First-principles data

Experimentally, FeSe2 (Pnnm) has a density of 7.2 g/cm³ (ferroselite, directly measured, natural mineral). We ran r2SCAN on marcasite-type FeSe2 [Pnnm] and found that its ρ is 7.19 g/cm^3 and its cohesion energy is 3.54 eV per atom. We ran r²SCAN+rVV10 on W2N3 [P6_3/mmc, #194] and found that its ρ is 12.22 g/cm^3, its decomposition energy (negative if stable) is 380 meV per atom, its cohesion energy is 6.48 eV per atom and its electronic DOS g(EF) is 0.37 per eV per atom. When SrGeO3 (triclinic, P-1) is measured, the density is 4.47 g/cm³ (direct density measurement). We ran r2SCAN on alpha-SrGeO3 and found that its ρ is 4.33 g/cm^3, its decomposition energy (negative if stable) is -35 meV per atom and its cohesion energy is 5.36 eV per atom. We ran r²SCAN+rVV10 on Sr3SbO [Pm-3m, #221] and found that its ρ is 5.09 g/cm^3, its decomposition energy (negative if stable) is 135 meV per atom, its cohesion energy is 4.06 eV per atom and its electronic DOS g(EF) is 0.50 per eV per atom. When PtAuTe4 [P-3m1] (no spin) is calculated with r²SCAN+rVV10, the ρ is 9.85 g/cm^3, the cohesion energy is 3.56 eV per atom and the electronic DOS g(EF) is 0.518 per eV per atom. We ran r2SCAN on TiMgDy2O6 [R3m, #160] and found that its ρ is 6.32 g/cm^3 and its decomposition energy (negative if stable) is 237 meV per atom. Experiment gives MgSe (phase not stated) a density of 4.21 g/cm³ and a cohesive energy of 662 kJ/mol, or 3.43 eV per atom (heats of formation). We ran r²SCAN+rVV10 on MgSe [P6_3/mmc, #194] and found that its ρ is 3.52 g/cm^3 and its cohesion energy is 3.67 eV per atom. We ran r²SCAN+rVV10 on Mg5Ag5Sb [P3m1] and found that its ρ is 6.13 g/cm^3, its decomposition energy (negative if stable) is 67 meV per atom, its cohesion energy is 2.70 eV per atom and its electronic DOS g(EF) is 0.21 per eV per atom. We ran r²SCAN+rVV10 on YSr7O8 [Fm-3m, #225] and found that its ρ is 5.25 g/cm^3, its decomposition energy (negative if stable) is 50 meV per atom, its cohesion energy is 5.59 eV per atom and its electronic DOS g(EF) is 0.15 per eV per atom. When Al3GaTcMg [P6_322, #182] is calculated with r2SCAN, the ρ is 4.93 g/cm^3, the cohesion energy is 3.83 eV per atom and the electronic DOS g(EF) is 0.308 per eV per atom. We ran r2SCAN on Nb3SnK2O8F [Cm, #8] and found that its ρ is 5.17 g/cm^3, its decomposition energy (negative if stable) is 113 meV per atom, its cohesion energy is 5.77 eV per atom and its electronic DOS g(EF) is 0.26 per eV per atom. When Ag2CuO4 [P21/c] is calculated with r²SCAN+U, the ρ is 6.85 g/cm^3. We ran r²SCAN+rVV10 on KHg2NbMo2Te2Se4 [Cm] and found that its ρ is 7.40 g/cm^3, its decomposition energy (negative if stable) is 33 meV per atom and its cohesion energy is 3.74 eV per atom. When chalcopyrite ZnGeN2 is calculated with r2SCAN, the ρ is 6.09 g/cm^3 and the cohesion energy is 4.06 eV per atom. When Sc2Li2CO2 [R-3m, #166] is calculated with r2SCAN, the ρ is 3.40 g/cm^3, the decomposition energy (negative if stable) is 20 meV per atom and the cohesion energy is 5.56 eV per atom. When Al2SrC2 [P-3m1, #164] is calculated with r2SCAN, the ρ is 3.90 g/cm^3, the decomposition energy (negative if stable) is -6 meV per atom and the cohesion energy is 5.07 eV per atom. When CsTiBO4 [P63mc] is calculated with r2SCAN, the ρ is 3.92 g/cm^3 and the cohesion energy is 6.07 eV per atom. When Nb2Si2P5 [R3m] is calculated with r²SCAN+D4, the ρ is 3.96 g/cm^3, the decomposition energy (negative if stable) is 47 meV per atom and the electronic DOS g(EF) is 0.37 per eV per atom. As measured, ZnLaCsTe3 (Cmcm) has a density of 5.248 g/cm³ (orthorhombic, 153 K, calculated from X-ray cell). We ran r2SCAN on ZnLaCsTe3 [Cmcm, #63] and found that its ρ is 5.01 g/cm^3, its decomposition energy (negative if stable) is -5 meV per atom and its cohesion energy is 3.52 eV per atom. We ran r2SCAN on Al4Os8Ge3Si6 [C2/c, #15] and found that its ρ is 11.11 g/cm^3. When ZnHgAs4 [P4_1, #76] is calculated with r²SCAN+rVV10, the ρ is 6.31 g/cm^3, the decomposition energy (negative if stable) is 43 meV per atom and the cohesion energy is 2.50 eV per atom. We ran PBEsol on CuNi2As3 [P6_3/mcm, #193] and found that its ρ is 7.79 g/cm^3, its decomposition energy (negative if stable) is 54 meV per atom and its electronic DOS g(EF) is 0.40 per eV per atom. We ran r²SCAN+rVV10 on Sc2SbTe [Pmma] and found that its ρ is 5.51 g/cm^3, its decomposition energy (negative if stable) is 8 meV per atom, its cohesion energy is 4.71 eV per atom and its electronic DOS g(EF) is 0.47 per eV per atom. We ran r²SCAN+U on V7InO18 [C2, #5] and found that its ρ is 2.28 g/cm^3 and its decomposition energy (negative if stable) is 39 meV per atom.